## Sc2InAlO6 in R3, neutral Al vacancy, 40-atom cell, from the pure elements
r2SCAN+D3(BJ)-ATM results
defect formation energy: 13.3 eV

## MoP in P3m1, neutral P interstitial, 36-atom cell, Mo-rich
PET-OMAD-S (machine-learned potential) results
defect formation energy: 6.1 eV

## NbMoN2 in Pmm2, neutral N interstitial, 32-atom cell, from the pure elements
r²SCAN results
remark: doubtful: the cell, or its vacuum, may be too small for this result
defect formation energy: 3.1 eV

## Ta₅NbN₃ in Cm, monoclinic, neutral Nb-on-Ta antisite defect (site 3 of 3), 27-atom cell, chemical potentials of the pure elements
r²SCAN results
defect formation energy: -0.1 eV

## BaPbZr₂O₆ in Amm2, orthorhombic, neutral O-site vacancy (6-fold site), 30-atom cell, chemical potentials of the pure elements
SevenNet-0 (machine-learned potential) results
defect formation energy: 5.5 eV

## Zr₂GeSiO₈ in I4̄, tetragonal, neutral Ge-on-Zr antisite defect (site 2 of 2), 24-atom cell, chemical potentials of the pure elements
SevenNet-0 (machine-learned potential) results
defect formation energy: 7.9 eV

## HfReSi in P31m, trigonal, neutral Si-site vacancy (9-fold site), 27-atom cell, chemical potentials of the pure elements
r²SCAN results
defect formation energy: 4.4 eV

## In2Al5AsSb6 in P1, neutral In-on-Sb antisite (site 5 of 6), 28-atom cell, from the pure elements
LDA results
remark: doubtful: it includes the strain energy of another functional's geometry
defect formation energy: 1.9 eV

## ferroelectric orthorhombic HfO₂, neutral Hf-site vacancy, supercell of 24 atoms, under oxygen-rich conditions
WC results
remark: doubtful: it includes the strain energy of another functional's geometry
defect formation energy: 5.4 eV

## AlB2-type ZrB₂, neutral Zr-site vacancy, supercell of 24 atoms, under boron-rich conditions
WC results
remark: doubtful: it includes the strain energy of another functional's geometry
defect formation energy: 2.9 eV

## BiSb₃Te₆ in Cm, monoclinic, neutral Te-site vacancy (next to 1 Bi and 2 Sb), 30-atom cell, chemical potentials of the pure elements
PBE+D3 results
remark: doubtful: it includes the strain energy of another functional's geometry
defect formation energy: 1.4 eV

## Hf₃ZrO₈ in P4̄2m, tetragonal, neutral O-site vacancy (next to 1 Hf and 1 Zr), 48-atom cell, chemical potentials of the pure elements
GGA-PBE results
defect formation energy: 5.8 eV

## Ga₂Al₂BP₅ in Cm, monoclinic, neutral P-on-Ga antisite defect (site 2 of 2), 30-atom cell, chemical potentials of the pure elements
GGA-PBE results
defect formation energy: 2.6 eV

## NbMoTe₄ in P6̄m2, hexagonal, neutral Nb-site vacancy, 24-atom cell, chemical potentials of the pure elements
rVV10 results
defect formation energy: 2.2 eV

## inverse spinel MgGa₂O₄ in Imma, orthorhombic, neutral O-site vacancy (next to 3 Ga and 1 Mg), 28-atom cell, chemical potentials of the pure elements
r2SCAN+D3(BJ) results
remark: doubtful: it includes the strain energy of another functional's geometry
defect formation energy: 5.6 eV

## La₂CrAlO₆ in R3̄, rhombohedral, neutral La-on-Al antisite defect, 40-atom cell, chemical potentials of the pure elements
WC results
remark: doubtful: it includes the strain energy of another functional's geometry
defect formation energy: 3.7 eV

## Nb₂AsP in Imm2, orthorhombic, neutral P-on-As antisite defect, 36-atom supercell at +2% (001) epitaxial strain ({001} in tetragonal indexing), pure-element chemical potentials
GGA-PBE results
defect formation energy: -0.6 eV

## TiMoS3Se in P3m1, neutral H interstitial, 24-atom cell, from the pure elements
PBE+D3(BJ) results
defect formation energy: -0.1 eV

## BaTiO₃ in Cmm2, orthorhombic, neutral interstitial Ti, +2.4% biaxial (110) strain, 30-atom supercell, elemental reference states
GGA-PBE results
remark: doubtful
defect formation energy: 3.4 eV

## Sn in P6₃/mmc, hexagonal, neutral interstitial Sn, 32-atom cell, chemical potentials of the pure elements
GGA-PBEsol results
defect formation energy: 1.0 eV

## Ti₂S₃Se in P3m1, trigonal, neutral Se-site vacancy, 24-atom cell, chemical potentials of the pure elements
optB86b-vdW results
remark: doubtful: it includes the strain energy of another functional's geometry
defect formation energy: 1.1 eV

## InAlSb₂ in P3m1, trigonal, neutral In-site vacancy (site 1 of 3), 36-atom cell, chemical potentials of the pure elements
GGA-PBEsol results
remark: doubtful
defect formation energy: 1.9 eV

## O3-NaScO₂ in R3̄m, rhombohedral, neutral O-site vacancy, 28-atom cell, chemical potentials of the pure elements
BLYP results
remark: doubtful: it includes the strain energy of another functional's geometry
defect formation energy: 6.9 eV

## TaMoSe₄ in P6̄m2, hexagonal, neutral Mo-on-Ta antisite defect, -0.75% biaxial (0001) strain, 24-atom supercell, elemental reference states
optB88-vdW results
remark: doubtful: it includes the strain energy of another functional's geometry
defect formation energy: 0.3 eV

## As2Si3O9 in P63/m, neutral O vacancy (next to 1 As and 1 Si), 28-atom cell, from the pure elements
PBE+D3(BJ) results
defect formation energy: 4.2 eV

## Ge3N4 in P31c, neutral N vacancy (site 3 of 4), 28-atom cell, N-rich
BLYP results
remark: doubtful: it includes the strain energy of another functional's geometry
defect formation energy: 1.8 eV

## TaNbW₂ in P2/m, monoclinic, neutral Nb-on-W antisite defect, 32-atom cell, chemical potentials of the pure elements
SevenNet-l3i5 (machine-learned potential) results
defect formation energy: 0.0 eV

## AlB₃N₂P₂ in Cm, monoclinic, neutral P-site vacancy (3-fold site), 32-atom cell, chemical potentials of the pure elements
LDA results
remark: doubtful: it includes the strain energy of another functional's geometry
defect formation energy: 2.1 eV

## Pb₂ZrTiO₆ in Pm, monoclinic, neutral O-site vacancy (next to 2 Ti), 30-atom cell, chemical potentials of the pure elements
AM05 results
defect formation energy: 4.6 eV

## Zr3N4 in I-43d, neutral Zr vacancy, 28-atom cell, Zr-rich
GGA-PBE results
remark: doubtful: it includes the strain energy of another functional's geometry
defect formation energy: 11.2 eV

## Cs₂PtCl₃F₃ in Fmm2, orthorhombic, neutral Cl-site vacancy (site 2 of 2), 36-atom cell, chemical potentials of the pure elements
r²SCAN results
defect formation energy: 2.1 eV

## Ag2AlGaTe4 in I-4, neutral Al vacancy, 32-atom cell, from the pure elements
GGA-PBEsol results
defect formation energy: 2.5 eV